{"formula": "orthorhombic Cs2Te3", "sg": "Cmc21, orthorhombic", "case": "-1% uniaxial strain along [100]", "xc": "MACE-MPA-0 (machine-learned potential)", "E_strain [meV/atom]": 0.176, "uniaxial stress (tension positive) [GPa]": -0.108}
{"formula": "K2NiF4-type Ca2GeO4", "case": "+1.5% uniaxial strain along [110], other dimensions held", "xc": "vdW-DF-cx", "E_strain [meV/atom]": 1.948, "uniaxial stress (tension positive) [GPa]": 3.481}
{"formula": "stannite Cu2ZnSnS4", "case": "+0.75% uniaxial strain along [110]", "xc": "MACE-MPA-0+D3(BJ) (machine-learned potential)", "E_strain [meV/atom]": 0.262, "uniaxial stress (tension positive) [GPa]": 0.571}
{"formula": "monoclinic Ca2PtRhSi2", "sg": "P21/m, monoclinic", "case": "+1.5% biaxial strain in the (001) plane, other dimensions held", "xc": "PET-OMat-S (machine-learned potential)", "E_strain [meV/atom]": 3.971, "direction-averaged in-plane stress σip (positive for tension) [GPa]": 1.997}
{"formula": "Rb2SbSeCl5", "sg": "I4mm", "case": "+2.25% shear strain between [110] and [001]", "xc": "LDA", "E_strain [meV/atom]": -0.124, "shear stress τ [GPa]": 0.217}
{"formula": "BaTl2O4", "sg": "Cmcm", "case": "+1.5% uniaxial strain along [001]", "xc": "r2SCAN", "E_strain [meV/atom]": 0.993, "uniaxial stress (tension positive) [GPa]": 1.414}
{"formula": "monoclinic Ag5Au2", "sg": "C2/m, monoclinic", "case": "-1% biaxial strain in the (100) plane", "xc": "PET-OMAD-S (machine-learned potential)", "E_strain [meV/atom]": 1.671, "direction-averaged in-plane stress σip (positive for tension) [GPa]": -1.624}
{"formula": "cubic Ni8N", "sg": "Fm-3m, cubic", "case": "+1.5% uniaxial strain along [001], other dimensions held", "xc": "PBEsol", "E_strain [meV/atom]": 2.173, "uniaxial stress (tension positive) [GPa]": 4.444}
{"formula": "tetragonal CsSnBr3", "case": "+1.5% biaxial strain in the (001) plane", "xc": "PBEsol", "E_strain [meV/atom]": 1.928, "direction-averaged in-plane stress σip (positive for tension) [GPa]": 0.568}
{"formula": "zinc-blende InP", "sg": "F-43m", "case": "+6.75% shear strain between [001] and [110]", "xc": "GFN1-xTB (tight binding)", "E_strain [meV/atom]": 12.74, "shear stress τ [GPa]": 2.292}
{"formula": "tetragonal BaMgCu", "sg": "P4/nmm, tetragonal", "case": "+2% biaxial strain in the (001) plane, other dimensions held", "xc": "PBEsol", "remark": "doubtful", "E_strain [meV/atom]": 3.171}
{"formula": "tetragonal Sr2IrO4", "sg": "P4/mmm, tetragonal", "case": "-1% biaxial strain in the (100) plane", "xc": "MACE-MPA-0 (machine-learned potential)", "E_strain [meV/atom]": 1.826, "direction-averaged in-plane stress σip (positive for tension) [GPa]": -1.775}
{"formula": "tetragonal HfSiSe", "sg": "P4/nmm, tetragonal", "case": "+1% biaxial strain in the (100) plane", "xc": "r2SCAN", "E_strain [meV/atom]": 1.941, "direction-averaged in-plane stress σip (positive for tension) [GPa]": 1.726}
{"formula": "θ-Al2O3", "sg": "C2/m, monoclinic", "case": "+3.6% uniaxial strain along [100], other dimensions held", "xc": "MACE-MPA-0 (machine-learned potential)", "E_strain [meV/atom]": 10.00, "uniaxial stress (tension positive) [GPa]": 8.928}
{"formula": "monoclinic GaBiS", "sg": "C2/m, monoclinic", "case": "-0.5% biaxial strain in the (100) plane", "xc": "r²SCAN+D3(BJ)", "E_strain [meV/atom]": 0.311, "direction-averaged in-plane stress σip (positive for tension) [GPa]": -0.305}
{"formula": "trigonal W2Mo2Se3Te5", "sg": "P3m1, trigonal", "case": "-4.5% biaxial strain in the (0001) plane, other dimensions held", "xc": "rev-vdW-DF2", "E_strain [meV/atom]": 60.43, "direction-averaged in-plane stress σip (positive for tension) [GPa]": -10.07}
{"formula": "monoclinic Cu4BeZnGe2Se6Te2", "sg": "Pm, monoclinic", "case": "+1.6% biaxial strain in the (001) plane, other dimensions held", "xc": "PBEsol", "E_strain [meV/atom]": 4.994, "direction-averaged in-plane stress σip (positive for tension) [GPa]": 2.312}
{"formula": "orthorhombic SrAu2GeO4", "sg": "I222, orthorhombic", "case": "-1% uniaxial strain along [010]", "xc": "r2SCAN", "E_strain [meV/atom]": 0.614, "uniaxial stress (tension positive) [GPa]": -1.073}
{"formula": "orthorhombic CoRh3Cu4Al8", "sg": "Imm2, orthorhombic", "case": "+1.5% biaxial strain in the (001) plane, other dimensions held", "xc": "r2SCAN", "remark": "doubtful", "E_strain [meV/atom]": 7.306}
{"formula": "cubic Ne", "sg": "Im-3m, cubic", "case": "+2% biaxial strain in the (001) plane", "xc": "r²SCAN+D3(BJ)", "E_strain [meV/atom]": -0.100, "direction-averaged in-plane stress σip (positive for tension) [GPa]": -0.036}
{"formula": "α-Bi2O3", "case": "+1.5% biaxial strain in the (001) plane", "xc": "PBEsol", "E_strain [meV/atom]": 2.618, "direction-averaged in-plane stress σip (positive for tension) [GPa]": 1.772}
{"formula": "rhombohedral CsRb4CuSb2", "sg": "R-3m, rhombohedral", "case": "+0.75% shear strain between [0001] and [1-100]", "xc": "PET-OMat-S+D3(BJ) (machine-learned potential)", "E_strain [meV/atom]": 0.017, "shear stress τ [GPa]": 0.019}
{"formula": "HfTe5", "sg": "Cmcm", "case": "-4.5% uniaxial strain along [100], other dimensions held", "xc": "r²SCAN+D3(BJ)", "remark": "doubtful", "E_strain [meV/atom]": 18.85}
{"formula": "cubic SiO2", "sg": "Ia-3d, cubic", "case": "+0.75% biaxial strain in the (111) plane", "xc": "PBEsol", "E_strain [meV/atom]": 0.792, "direction-averaged in-plane stress σip (positive for tension) [GPa]": 1.020}
{"formula": "Ti3MoAl2", "sg": "P-3m1", "case": "-0.75% uniaxial strain along [0001]", "xc": "MS-B86bl", "E_strain [meV/atom]": 1.031, "uniaxial stress (tension positive) [GPa]": -2.368}
{"formula": "orthorhombic In7AlSb8", "sg": "Pmm2, orthorhombic", "case": "-3% uniaxial strain along [001]", "xc": "PBEsol", "remark": "doubtful", "E_strain [meV/atom]": 11.39}
{"formula": "Hg5SSeTe3", "sg": "R3m", "case": "+1.6% biaxial strain in the (0001) plane, other dimensions held", "xc": "SOGGA", "E_strain [meV/atom]": 5.028, "direction-averaged in-plane stress σip (positive for tension) [GPa]": 1.584}
{"formula": "rhombohedral Y2ScAlO6", "sg": "R-3, rhombohedral", "case": "+1.6% uniaxial strain along [0001]", "xc": "PBEsol", "E_strain [meV/atom]": 1.793, "uniaxial stress (tension positive) [GPa]": 3.483}
{"formula": "tetragonal Ca4ZnO5", "sg": "I4, tetragonal", "case": "+0.5% biaxial strain in the (001) plane", "xc": "PBEsol", "E_strain [meV/atom]": 0.415, "direction-averaged in-plane stress σip (positive for tension) [GPa]": 1.272}
{"formula": "hexagonal Pb3Si3N8", "sg": "P-6, hexagonal", "case": "+1.6% biaxial strain in the (0001) plane", "xc": "MS1", "E_strain [meV/atom]": 4.314, "direction-averaged in-plane stress σip (positive for tension) [GPa]": 3.630}
{"formula": "trigonal Hf2PdNi3Al2", "sg": "P3m1, trigonal", "case": "-1.5% uniaxial strain along [11-20], other dimensions held", "xc": "MACE-MPA-0 (machine-learned potential)", "E_strain [meV/atom]": 2.639, "uniaxial stress (tension positive) [GPa]": -3.768}
{"formula": "rhombohedral HgCdSTe", "sg": "R3m, rhombohedral", "case": "-1% biaxial strain in the (0001) plane", "xc": "Stillinger-Weber (force field)", "E_strain [meV/atom]": 1.643, "direction-averaged in-plane stress σip (positive for tension) [GPa]": -0.901}